With DFT (r2SCAN), we obtain for Pb2OSe (I-42d) a density of 7.247 g/cm³, a mean distance to the nearest neighbour of 2.561 Å, a lattice constant a of 6.291 Å, a lattice constant c of 11.80 Å and a mean distance from the Pb site to its 2 nearest neighbours of 2.428 Å. With DFT (r2SCAN), we obtain for Y2AgSn (Amm2, orthorhombic) a density of 6.311 g/cm³, a mean distance to the nearest neighbour of 3.016 Å, a lattice constant a of 4.448 Å, a lattice constant b of 4.224 Å, a lattice constant c of 11.33 Å and a mean distance from the Sn site to its 9 nearest neighbours of 3.121 Å. Calculations on La2Ag2ZnHgGa4 (C222, orthorhombic) with DFT (r2SCAN) yield a density of 8.215 g/cm³, a mean distance to the nearest neighbour of 2.706 Å, a lattice constant a of 6.266 Å, a lattice constant b of 10.73 Å, a lattice constant c of 6.242 Å and a mean distance from Zn to its 4 nearest neighbours of 2.567 Å. Calculations on Ca8Pd3Au (P422) with DFT (r2SCAN) yield a density of 4.125 g/cm³, a mean distance to the nearest neighbour of 3.072 Å and a mean distance from the Au site to its 10 nearest neighbours of 3.151 Å.